Calculated properties

With r²SCAN, we obtain for Fe4N3 [R-3m] a heat of formation of 0.00 eV/atom.